DFT results

formula	space group	case	functional	substitution energy [eV]
Zr2Pd9Ga	P4/mmm, tetragonal	Ti_Zr, sublattice concentration 1/4	r²SCAN	0.82